Calculated properties

Crystal  Space group  Method  Result
Al3IrNi2Zr3  P-62m, No. 189  DFT (r2SCAN)  interband ε2 (3 eV) 14; interband ε2 (5 eV) 9.5
Pt2RhGe  Fmmm  DFT (r2SCAN)  interband ε2 (3 eV) 19; interband ε2 (5 eV) 8.3
Ga3Pt  Cmcm, No. 63  DFT (r2SCAN)  interband ε2 (0.5 eV) 27; interband ε2 (0.75 eV) 25; interband ε2 (1 eV) 32; interband ε2 (1.25 eV) 37; interband ε2 (1.5 eV) 34; interband ε2 (2 eV) 30
Ba2Au3In4Ge  P-4m2  DFT (r2SCAN)  interband ε2 (0.5 eV) 96; interband ε2 (0.75 eV) 63; interband ε2 (1 eV) 38; interband ε2 (1.25 eV) 26; interband ε2 (1.5 eV) 22; interband ε2 (2 eV) 16
Sr2Pd12Cu5  R-3m  DFT (r2SCAN)  interband ε2 (0.5 eV) 82; interband ε2 (0.75 eV) 49; interband ε2 (1 eV) 37; interband ε2 (1.25 eV) 26; interband ε2 (1.5 eV) 21; interband ε2 (2 eV) 15
Hf2Pt3  I4/mmm, No. 139  DFT (r2SCAN)  interband ε2 (3 eV) 12; interband ε2 (5 eV) 17
BiPd3Te  P2/m, No. 10  DFT (r2SCAN)  interband ε2 (0.5 eV) 82; interband ε2 (0.75 eV) 44; interband ε2 (1 eV) 29; interband ε2 (1.25 eV) 24; interband ε2 (1.5 eV) 16; interband ε2 (2 eV) 15
Au2BaCaSr  C2/m, No. 12  DFT (r2SCAN)  interband ε2 (0.5 eV) 64; interband ε2 (0.75 eV) 40; interband ε2 (1 eV) 31; interband ε2 (1.25 eV) 25; interband ε2 (1.5 eV) 18; interband ε2 (2 eV) 7.7
Ta2Mn3Ge  P63/mmc  DFT (r2SCAN)  interband ε2 (0.5 eV) 72; interband ε2 (0.75 eV) 58; interband ε2 (1 eV) 52; interband ε2 (1.25 eV) 54; interband ε2 (1.5 eV) 31; interband ε2 (2 eV) 25
CaFSbSe2  P4/nmm, No. 129  r2SCAN+rVV10  interband ε2 (0.5 eV) 26; interband ε2 (0.75 eV) 27; interband ε2 (1 eV) 37; interband ε2 (1.25 eV) 49; interband ε2 (1.5 eV) 17; interband ε2 (2 eV) 7.3
Nb4Ta5Zr  P4/mmm, No. 123  DFT (r2SCAN)  interband ε2 (3 eV) 17; interband ε2 (5 eV) 21
CaPd2Zn2  I4/mmm, No. 139  DFT (r2SCAN)  interband ε2 (0.5 eV) 57; interband ε2 (0.75 eV) 51; interband ε2 (1 eV) 53; interband ε2 (1.25 eV) 27; interband ε2 (1.5 eV) 20; interband ε2 (2 eV) 9.7